compound; symmetry; system; functional; work function φ [eV]
Hf4ZrN4; I4/m, #87; (310) facet; DFT-r2SCAN; 2.80
HfTiN2; R-3m, #166; (10-14) facet; r2SCAN+rVV10; 2.45
BaCu2Ga; R-3m, #166; (0001) facet; r2SCAN+rVV10; 2.11
Ni5Si; P4/mmm; (113) surface; DFT-r2SCAN; 4.96
ZrRu3C; Pm-3m; (111) surface; DFT-r2SCAN; 5.01
Lu3Fe7Co2; R-3m, #166; (10-14) facet; DFT-r2SCAN; 3.42
YNiAg; Cmcm, #63; (011) facet, no spin; DFT-r2SCAN; 3.47
Zr5SnSb3; P63/mcm; (10-10) surface; DFT-r2SCAN; 4.16
Y2NiInGe5; Amm2, #38; (110) facet, no spin; DFT-r2SCAN; 3.86
LiAg5Cd4; P-1, #2; (02-1) facet; DFT-r2SCAN; 4.30
Er2Os; Pnma, #62; (102) facet; DFT-r2SCAN; 3.05
Sr2CuGeSi2; Fmmm, #69; (011) facet; DFT-r2SCAN; 2.34
Bi3O3S; R-3, #148; (11-26) facet; DFT-r2SCAN; 3.27
Nb6IrAu; Pm-3, #200; (221) facet; DFT-r2SCAN; 3.86
SrRh2As2; I4/mmm, #139; (103) facet; DFT-r2SCAN; 3.90
Ta2MnOs; Fm-3m, #225; (221) facet; DFT-r2SCAN; 3.99